First-principles data

SnSiGe2 (Amm2) by GGA-PBEsol => V/N 25 Å3/atom
hexagonal ordered W0.5Mo0.5N (P-6m2) by DFT-LDA (remark: doubtful: it includes the strain energy of another functional's geometry) => E_form -0.7 eV/atom
orthorhombic CaTiH5 (Imma) by GGA-PBEsol => E_form -0.2 eV/atom
trigonal CdV2O6 (P-31m) by CHGNet 0.3.0 (machine-learned potential) => Hill shear modulus 28.97 GPa, polycrystalline Young's modulus (Hill) 79.42 GPa, C11 172.7 GPa, C12 110.5 GPa, C13 66.39 GPa, C33 123.3 GPa
hexagonal ZrCo6Sn4Si2 (P-6m2), lattice parameters set to ZrCo6Ge4Si2 values by GGA-PBEsol => mean nearest-neighbor separation 2.399 Å, average distance from the Sn site to its first coordination shell 2.479 Å
cubic HfPt2Al (Fm-3m) by GW (G₀W₀@PBEsol) => density of electronic states g(E) within roughly 0.2 eV on either side of the Fermi level 0.510 states/eV per atom, avg. Fermi velocity vF 6.668 10⁵ m/s
rhombohedral ordered Mg0.25Hg0.5Zn0.25Te (R3m), R3m atomic arrangement with 30% mixed pairs by GGA-PBEsol => energy per atom referenced to the R3m-ordered phase with 40% unlike pairs -0.048 meV atom⁻¹
Zr4C2NO (P2/m) by HSE => density of electronic states g(E) within roughly 0.4 eV on either side of the Fermi level 0.232 states/eV per atom
Ge2Bi2S5 (P-3m1), +2.4% biaxial strain in the (0001) plane by r2SCANh => calculated smallest direct gap 1.147 eV, median optical excitation energy 3.336 eV
monoclinic Cd4HfSiO8 (P2/m) by GGA-PBEsol => harmonic mean of the directional hole effective masses 2.512 m_e
stannite Cu2ZnGeS4 (I-42m), +3% [001] uniaxial strain by PET-OMat-S (machine-learned potential) => E(ε) − E(0) 3.272 meV atom⁻¹, applied uniaxial stress (σ > 0 for tension) 1.898 GPa
tetragonal Ti5W2 (I4/mmm) by PET-OMat-S (machine-learned potential) (remark: without LO-TO splitting) => highest phonon wavenumber at q = 0 (without LO–TO splitting) 237 cm^-1
tetragonal LiAg2NbSe4 (P-42m) by GGA-PBEsol => V/N 28 Å3/atom
trigonal Pb3Y2MoO9 (P-3m1) by r2SCAN-L => electron band mass 0.66 m_e
tetragonal Ni2Al3 (I4/mmm) by r²SCAN => reflectance R at λ = 589 nm 58.58 %, 589 nm refractive index 3.135, 589 nm extinction coefficient 3.630, 193 nm refractive index 1.154, 193 nm extinction coefficient 2.430
monoclinic MnBPb (P2_1/m), AFM ↑↓↑↓ by HSE (remark: doubtful: the result may owe much to the strain of another method's geometry) => ΔE vs. the calculation with initially parallel spins -176.8 meV per Mn atom